DFT results

[PBEsol] SC16 GaAs in Pa-3, (001) surface, 6.9 Å film: valence band maximum below the vacuum level = 5.25 eV; vs observed: GaAs (F-43m): ionisation energy 5.25 eV ((001) face, c(4x4) reconstruction, work function plus Fermi level position 0.4 eV)
[LDA] VPt2SSe5 in Cm, sheet, 2 layers (remark: doubtful): valence band maximum below the vacuum level = 5.16 eV
[r2SCAN] In2VO5 in Cmcm, (001) slab, 10.3 Å film: valence band maximum below the vacuum level = 5.14 eV
[TASK] CaGa2SiN4 in I-42m, (100) slab, 12.3 Å film: valence band maximum below the vacuum level = 5.32 eV
[vdW-DF3-opt1] YAgS2 in P3m1, (11-20) slab, 8.0 Å film: valence band maximum below the vacuum level = 5.43 eV
[r2SCAN] SnGe3S2Se2 in R3m, (11-20) slab, 7.8 Å film: valence band maximum below the vacuum level = 4.93 eV
[HSE06] SrCu2Se2 in P-3m1, (10-11) slab, 9.5 Å film: valence band maximum below the vacuum level = 4.27 eV
[HISS] Ag2PbBr4 in C2/m, (010) surface, 11.2 Å film: valence band maximum below the vacuum level = 6.86 eV
[r2SCAN+D3(BJ)-ATM] ScSH in P-6m2, (11-20) slab, 6.9 Å film: valence band maximum below the vacuum level = 5.52 eV
[r2SCAN+rVV10+SOC] Tl2TiCl2Br4 in C2/m, (110) surface, 11.5 Å film: valence band maximum below the vacuum level = 6.98 eV
[rev-vdW-DF2] YZnPS in R-3m, sheet, 2 layers (remark: doubtful: the cell isn't fully relaxed): valence band maximum below the vacuum level = 6.43 eV
[r2SCAN] Ba2PbF6 in Immm, (100) slab, 4.3 Å film: valence band maximum below the vacuum level = 6.29 eV
[GAM] HgGeSb2 in I-42d, (110) slab, 11.2 Å film: valence band maximum below the vacuum level = 4.46 eV
[r2SCAN+rVV10] VSi2O6 in C2/c, (001) surface, 5.0 Å film: valence band maximum below the vacuum level = 5.97 eV
[PBEsol] CsPdBr3 in C2/c, (110) slab, 19.0 Å film: valence band maximum below the vacuum level = 5.16 eV
[PBEsol] MgCdSTe in R3m, (11-20) slab, 10.8 Å film: valence band maximum below the vacuum level = 5.37 eV